crystal & symmetry & case & method & remark & result \\
\hline
ScAgZn2 & Fm-3m & - & r2SCAN meta-GGA & - & electronic density of states near the Fermi level (within about 0.2 eV) 0.354 states/eV per atom; average band velocity magnitude at EF 6.249 10⁵ m/s; free-carrier plasma energy averaged over all directions 4.877 eV; directionally averaged resistivity–mean free path product 14.01 10⁻¹⁶ Ω m² \\
Ru2Al3 & I4/mmm & uniaxial strain ε = -2% along [100] & GGA-PBEsol & - & volume 13.3 Å^3/atom \\
Li2GaScO4 & I-4 & - & HSE06 hybrid DFT & - & formation energy -2.52 eV atom⁻¹ \\
LaYTe2N6 & Amm2 & - & r2SCAN+rVV10 & doubtful: it includes the strain energy of another functional's geometry & formation energy -0.18 eV atom⁻¹ \\